r2SCAN+rVV10 predicts that Ir(111) deposited on CaWO₄(112) (scheelite structure) (remark: this method failed a lab check: a work of adhesion's change between two substrates) has a work of separation of 0.79 J/m², a work of adhesion (at most twice the metal's surface energy) of 0.79 J/m² and a contact angle of 137 degrees. r2SCAN+rVV10 predicts that P-62m Pd2Si(11-21) on Fm-3m Pd(111) has a work of separation of 3.87 J/m², a shortest distance across of 2.30 Å and a contact potential of -0.24 eV.